Computed values

LDA run on FeTiCl6 in R3, No. 146 finished: E_f = -1.43 eV/atom